DFT results

Task: estimate the PBEsol result for Si2GeSn in Cm (-1% uniaxial strain along [010]).
Answer: calculated band gap E_g 0.00 eV

Q: What does r2SCAN give for Ga₂S₃ in I4₁md (remark: doubtful: two programs disagree under PBEsol)?
A: The average nearest-neighbor distance ⟨d_NN⟩ is 2.248 Å.

Task: estimate the DD-r2SCANH result for Li₄NI in P4/nmm.
Answer: calculated smallest valence-to-conduction band gap at the same k-point 2.136 eV

Task: estimate the LDA result for CsBC in P-6m2.
Answer: mean atomic volume 14.0 Å³/atom